Calculated properties

compound & system & theory & remark & vertical photoluminescence energy for hole capture at charge -2 [eV] & vertical hole photoionization energy of the defect in charge state -1 [eV] \\
\hline
baddeleyite-type HfO2 & V_Hf center, spin state with total moment 1 μB for defect charge -1 and 0 μB for defect charge -2, metastable form of the defect at charge -2 & HSE06 & one charge is never the lowest (negative U); the host also self-traps holes; such energies were too low in their lab check & 0.70 & 4.36 \\